Simulation summary

Co2Pd in P-3m1
functional: LDA
density of states within about 0.2 eV of the Fermi level: 0.918 states/eV per atom
mean Fermi velocity: 3.566 10⁵ m/s
spin polarisation near the Fermi level: -61.89 %
largest spin moment on one atom: 1.744 μB

RuCo2 in C2/m
functional: LDA
density of states within about 0.2 eV of the Fermi level: 1.214 states/eV per atom
spin polarisation near the Fermi level: -3.34 %
largest spin moment on one atom: 1.389 μB

Ni3Al4 in C2/m
functional: LDA
density of states within about 0.2 eV of the Fermi level: 0.490 states/eV per atom

bcc Fe in Im-3m
functional: MS2
density of states within about 0.2 eV of the Fermi level: 0.865 states/eV per atom
mean Fermi velocity: 4.478 10⁵ m/s
spin polarisation near the Fermi level: 46.00 %
largest spin moment on one atom: 2.177 μB
expt.: ordered moment = 2.18 μB (for Fe, spin moment, 3d plus 4s, neutron diffraction)

(100)-oriented TiMoSi2 surface in Pmn21, thickness t = 7.9 Å
functional: r2SCAN
density of states within about 0.2 eV of the Fermi level: 0.657 states/eV per atom

ZrNb2CN2 in Immm
functional: r2SCAN
density of states within about 0.2 eV of the Fermi level: 0.326 states/eV per atom

NbSSe in P63mc, two-dimensional structure, 3-layer
functional: WC
density of states within about 0.2 eV of the Fermi level: 0.900 states/eV per atom

(11-20)-oriented anti-CdI2-type Ag2O surface, thickness t = 7.7 Å
functional: LDA (VWN)
density of states within about 0.2 eV of the Fermi level: 0.842 states/eV per atom

ordered TiGe0.5Si1.5 in C2
functional: PBEsol
density of states within about 0.2 eV of the Fermi level: 0.368 states/eV per atom

(100)-oriented Fe2GaN surface in P21, thickness t = 4.1 Å
functional: PBEsol
density of states within about 0.2 eV of the Fermi level: 0.719 states/eV per atom
spin polarisation near the Fermi level: -30.69 %
largest spin moment on one atom: 2.259 μB

rock-salt InN in Fm-3m, (001) surface, 7.0 Å film
functional: rev-vdW-DF2
density of states within about 0.2 eV of the Fermi level: 0.129 states/eV per atom

Hf3Ge2 in P4/mbm
functional: r2SCAN
density of states within about 0.2 eV of the Fermi level: 0.597 states/eV per atom

(11-20)-oriented CrFeSeTe surface in P3m1, thickness t = 5.8 Å
functional: PBEsol
density of states within about 0.2 eV of the Fermi level: 0.724 states/eV per atom
spin polarisation near the Fermi level: -31.32 %
largest spin moment on one atom: 2.688 μB

(11-20)-oriented ordered Ta0.5Nb0.5N surface in P-6m2, thickness t = 7.3 Å
functional: vdW-DF-cx
density of states within about 0.2 eV of the Fermi level: 0.518 states/eV per atom

(001)-oriented MoPt2 surface in Immm, thickness t = 4.1 Å
functional: optB88-vdW
density of states within about 0.2 eV of the Fermi level: 1.943 states/eV per atom

(11-20)-oriented MoRu surface in P-6m2, thickness t = 6.9 Å
functional: PBE
density of states within about 0.2 eV of the Fermi level: 1.263 states/eV per atom

(100)-oriented IrPtGe2 surface in Pmn21, thickness t = 3.6 Å
functional: LDA
density of states within about 0.2 eV of the Fermi level: 0.683 states/eV per atom

Pd2Ni3 in C2/m
functional: PBEsol
density of states within about 0.2 eV of the Fermi level: 1.589 states/eV per atom
spin polarisation near the Fermi level: -78.65 %
largest spin moment on one atom: 0.744 μB

WGeSi in I4mm
functional: PBE
density of states within about 0.2 eV of the Fermi level: 0.175 states/eV per atom
mean Fermi velocity: 4.776 10⁵ m/s

TiTaSi4 in F222
functional: PBE
density of states within about 0.2 eV of the Fermi level: 0.262 states/eV per atom

ThCr2Si2-type BaPd2As2 in I4/mmm
functional: PBE
density of states within about 0.2 eV of the Fermi level: 0.437 states/eV per atom

B2 RhAl
functional: PBEsol
density of states within about 0.2 eV of the Fermi level: 0.293 states/eV per atom
mean Fermi velocity: 5.414 10⁵ m/s

(001)-oriented FeB-type HfSi surface in Pnma, thickness t = 15.6 Å
functional: PBEsol
density of states within about 0.2 eV of the Fermi level: 0.549 states/eV per atom

Li2AgSn2, (001)-oriented film, around 10 Å in thickness, indices relative to the ordered structure's axes
functional: r2SCAN
remark: doubtful
density of states within about 0.2 eV of the Fermi level: 0.511 states/eV per atom